Formula & Space group & System & Theory & Electron affinity (EA) [eV] \\
\hline
Bi2GdO4Cl & P4/mmm & (001) face, terminated by half a layer of Cl, with Bi beneath, from the bulk band edges & r²SCAN & 5.18 \\